{"formula": "Nb2O5", "sg": "#35", "case": "NM calculation", "xc": "r2SCAN+rVV10", "calculated Eg^dir [eV]": 3.25, "observed": "Nb2O5 (orthorhombic, Pbam): band gap 3.5 eV"}
{"formula": "Na2O3Pb", "sg": "#12", "xc": "hybrid DFT (HSE06)", "calculated Eg^dir [eV]": 2.67}
{"formula": "NaGeAs", "sg": "R3m", "xc": "hybrid DFT (HSE06)", "calculated Eg^dir [eV]": 1.28}
{"formula": "NaNdO6Ti2", "sg": "#2", "xc": "DFT (r2SCAN)", "remark": "4f levels left out", "calculated Eg^dir [eV]": 2.80}